First-principles data

With rev-vdW-DF2, we obtain for solid Ru(C9H5F3N3)2(CO)2 (C9H5F3N3 has SMILES FC(F)(F)c1cc(-c2ccccn2)[n-]n1) (molecular crystal, space group Pbca, 8 formula units per primitive cell) an average Ru–C bond length of 1.871 Å, an average Ru–N bond length of 2.102 Å, a shortest non-bonded N...H distance between molecules of 2.38 Å, a shortest non-bonded F...H distance between molecules of 2.33 Å, a min. intermol. H-H dist. of 2.10 Å and a shortest non-bonded Ru...C distance between molecules of 4.22 Å.